Computed values

With r2SCAN+rVV10, we obtain for K2TlRhCl8 in P2/m a hole mass (along c) of 1.8 m_e and a hole mass (along a) of 26 m_e. Calculations on monoclinic Ca2MgN2 in P2_1/c with r2SCAN meta-GGA yield a hole mass (along [101]) of 0.61 m_e, a hole mass (along b) of 5.4 m_e and a hole mass (along [10−1]) of 5.4 m_e. With r2SCAN meta-GGA, we obtain for orthorhombic Ag2CdGeS4 in Pna2_1 a hole mass (along a) of 1.1 m_e, a hole mass (along b) of 1.6 m_e and a hole mass (along c) of 2.0 m_e. With r2SCAN meta-GGA, we obtain for Li2CdUS4 in P2/m a hole mass (along b) of 0.65 m_e and a hole mass (at 5° from [101]) of 14 m_e. With r2SCAN meta-GGA, we obtain for monoclinic Ag2ZnF6 in P2_1/c a hole mass (along b) of 8.8 m_e and a hole mass (at 2° from c) of 34 m_e. With r2SCAN+U, we obtain for monoclinic Ba6Co6O16F in Cm a hole mass (along b) of 13 m_e and a hole mass (along a) of 37 m_e. Calculations on K3Pu3GeS8 in R-3m with r2SCAN+rVV10 yield a hole mass (in the ab plane) of 2.6 m_e. With r2SCAN+rVV10, we obtain for orthorhombic Ca3Br5Cl in Cmmm a hole mass (along a) of 1.5 m_e, a hole mass (along c) of 2.2 m_e and a hole mass (along b) of 6.7 m_e. With r2SCAN+rVV10, we obtain for monoclinic NaPb2YBr8 in P2/m a hole mass (at 17° from the normal to the ab plane) of 0.61 m_e, a hole mass (at 17° from a) of 1.7 m_e and a hole mass (along b) of 11 m_e. Calculations on monoclinic Li3CoMnO5 in C2/m with r2SCAN+U yield a hole mass (along b) of 5.4 m_e and a hole mass (along a) of 13 m_e. With r2SCAN meta-GGA, we obtain for Na2Li2PdO4 in C2/m a hole mass (along b) of 1.5 m_e and a hole mass (along a) of 2.2 m_e. Calculations on orthorhombic CsKPbO3 in Cmcm with r2SCAN meta-GGA yield a hole mass (along c) of 0.90 m_e and a hole mass (along a) of 30 m_e. With r2SCAN+rVV10, we obtain for rhombohedral NaSmTe2 in R-3m a hole mass (in the ab plane) of 0.43 m_e and a hole mass (along c) of 1.8 m_e. Calculations on monoclinic Ba2SrMoO6 in C2/m with r2SCAN meta-GGA yield a hole mass (at 17° from a) of 1.9 m_e, a hole mass (at 17° from the normal to the ab plane) of 4.4 m_e and a hole mass (along b) of 6.0 m_e. With r2SCAN+rVV10, we obtain for TeSeO in P21/m a hole mass (at 17° from the normal to the bc plane) of 0.66 m_e, a hole mass (along b) of 0.81 m_e and a hole mass (at 17° from c) of 1.1 m_e. With r2SCAN+rVV10, we obtain for 6H-cesium cadmium chloride a hole mass (in the ab plane) of 1.5 m_e and a hole mass (along c) of 3.1 m_e.